DFT results

Mn2Pt5Co [P3m1] | r2SCAN meta-GGA | formation enthalpy -0.23 eV/atom
NaLi2Rh3O6 [R-3] | DFT (PBEsol) | formation enthalpy -1.17 eV/atom
LiSnH [P2_1/m] | DFT (PBEsol) | formation enthalpy -0.16 eV/atom
Ta8Sn [I4/mmm] | DFT (PBEsol) | formation enthalpy -0.01 eV/atom
AuCuBrI [P3m1] | PET-OMat-S (machine-learned potential) | formation enthalpy -0.15 eV/atom
CrAg5 [Cmmm] | r2SCAN meta-GGA (remark: doubtful: it includes the strain energy of another functional's geometry) | formation enthalpy 0.12 eV/atom
La4Os4AlGa [C2] | r2SCAN meta-GGA | formation enthalpy -0.30 eV/atom
PbBiAsSe5 [P-1] | AM05 (remark: doubtful: it includes the strain energy of another functional's geometry) | formation enthalpy -0.20 eV/atom
Pt2Pd3Cu [P4/mmm] | r²SCAN+D3(BJ)-ATM | formation enthalpy -0.06 eV/atom
AuPd2AgSn2 [P3m1] | HSE06 hybrid DFT | formation enthalpy -0.33 eV/atom
RbYbS2 [P6_3/mmc] | MACE-MPA-0 (machine-learned potential) (remark: doubtful: it relaxed to a cell whose proportions differ from the given one's by over 8%) | formation enthalpy -1.30 eV/atom
Ir6ZnAl5 [Cmmm] | HSE06 hybrid DFT (remark: doubtful: it includes the strain energy of another functional's geometry) | formation enthalpy -1.09 eV/atom
YPtPdIn [P6_3mc] | DFT-LDA (remark: doubtful: it includes the strain energy of another functional's geometry) | formation enthalpy -0.94 eV/atom
ordered Sr0.5Ca0.5O [P-3m1], P-3m1 order with 38% unlike pairs | r2SCAN meta-GGA | formation enthalpy -2.96 eV/atom
Sc3FeO6 [Cmc21] | r2SCAN meta-GGA (remark: not the ground state) | formation enthalpy -3.27 eV/atom
PtTa2Te6 [P-1] | rev-vdW-DF2 (remark: doubtful: it relaxed to a cell whose proportions differ from the given one's by over 8%) | formation enthalpy -0.32 eV/atom
Cu3ZnTe4 [P-43m] | DFT (PBEsol) | formation enthalpy -0.07 eV/atom
CaZrPI [R3m] | DFT (PBEsol) | formation enthalpy -1.17 eV/atom
Te3Bi4 [R-3m] | BEEF-vdW (remark: doubtful: it includes the strain energy of another functional's geometry) | formation enthalpy -0.15 eV/atom
Sr2CaIn2As4 [C2/m] | r2SCAN meta-GGA | formation enthalpy -0.99 eV/atom
CdTe2O5 [C2/c] | WC (remark: doubtful: it includes the strain energy of another functional's geometry) | formation enthalpy -1.11 eV/atom
Ti2Co7 [C2/m] | r²SCAN+rVV10 (remark: doubtful: it includes the strain energy of another functional's geometry) | formation enthalpy -0.17 eV/atom
coloradoite (HgTe) | PET-OMAD-S (machine-learned potential) | formation enthalpy -0.13 eV/atom [measured: formation enthalpy = -33.9 kJ/mol (298 K)]
CaCoNi2Ga4 [R-3m] | SevenNet-0 (machine-learned potential) | formation enthalpy -0.43 eV/atom